First-principles data

Within PBEsol+SOC, Al1 In1 N3 Y1 in P3m1, trigonal is found to have a CBM effective mass of 0.43 m_0.
Ge1 S1 in P6$_3$/mmc, hexagonal was studied in DFT-LDA (remark: doubtful: it includes the strain energy of another functional's geometry), where its relative energy vs. the Pnma polymorph equals 120.0 meV atom⁻¹.